r2SCAN+rVV10 predicts that Si2Cl6 adsorbed on a full inhibitor layer of butanethiol (bound by BuSH → C4H9S* + ½ H2; 5.6 per nm²) on clean (100) surface of TiN (simulation cell cross-section 1.78 nm²) (remark: not checked against measurements; the reference layer relaxed to a lower form) has an energy of molecular adsorption, with negative values meaning bound of -0.37 eV.
optB88-vdW//r2SCAN+rVV10 predicts that tetrakis(tert-butoxo)hafnium adsorbed on 0.25 ML O(hcp)/Ru(0001) in the (2×2) phase (simulation cell cross-section 1.76 nm²) (remark: not checked against measurements; includes a rearrangement of the surface) has an energy of molecular adsorption, with negative values meaning bound of -1.85 eV.
optB88-vdW//r2SCAN+rVV10 gives bis(tert-butylimido)bis(dimethylamido)molybdenum adsorbed on amorphous-like RuO2 layer on Ru(0001) with 3.8 surface OH per nm² (modelling Ru's native oxide) (simulation cell cross-section 1.57 nm²) (remark: not checked against measurements; includes a change of the surface's moments; its electronic state is in doubt; one patch of a glass that a learned potential made) an energy of molecular adsorption, with negative values meaning bound of -3.12 eV.
RPBE//r2SCAN+rVV10 gives MoCl5 adsorbed on bare copper(100) (simulation cell cross-section 1.01 nm²) (remark: not checked against measurements) an energy of molecular adsorption, with negative values meaning bound of -1.52 eV.